First-principles data

1. PtB [P4/nmm]: TM (remark: doubtful: the k-mesh, or the interpolation on it, may be too coarse) mean Fermi velocity 4.200 10⁵ m/s
2. Al2RuPd [Fm-3m], in the unit cell of Hf2RuPd: HSE06 (remark: doubtful) mean Fermi velocity 4.515 10⁵ m/s
3. ScAgZnAl [F-43m], under biaxial strain of +1% in the (001) plane: r2SCAN+rVV10 mean Fermi velocity 8.410 10⁵ m/s
4. Ca2PtB [R3m]: HISS+SOC (remark: doubtful) mean Fermi velocity 4.748 10⁵ m/s
5. PtNiCu2 [I-4m2]: HSE06 (remark: doubtful) mean Fermi velocity 3.324 10⁵ m/s
6. Pd2InAl [Fm-3m]: r²SCAN (remark: doubtful) mean Fermi velocity 11.52 10⁵ m/s
7. HfZr2Al [P4/mmm]: r²SCAN (remark: doubtful) mean Fermi velocity 2.792 10⁵ m/s
8. ZrAuGe2 [P4/mmm]: LDA (remark: doubtful) mean Fermi velocity 5.968 10⁵ m/s
9. AlLa2Y [I-4m2]: HISS mean Fermi velocity 3.255 10⁵ m/s
10. MgLuY [I4mm]: BEEF-vdW mean Fermi velocity 2.070 10⁵ m/s
11. TaPd2 [Immm]: optPBE-vdW mean Fermi velocity 5.085 10⁵ m/s
12. ZrVAl2 [P4/mmm]: PBEsol (remark: doubtful) mean Fermi velocity 3.577 10⁵ m/s
13. CuAg [P-3m1]: PBEsol+SOC (remark: doubtful) mean Fermi velocity 11.31 10⁵ m/s
14. Ti3Ga [Pm-3m]: WC (remark: doubtful) mean Fermi velocity 1.991 10⁵ m/s
15. InZn2Sn [Fm-3m]: PBEsol (remark: doubtful) mean Fermi velocity 10.10 10⁵ m/s
16. ZrS [P4/nmm], under biaxial strain of -0.8% in the (110) plane: r²SCAN (remark: doubtful) mean Fermi velocity 4.844 10⁵ m/s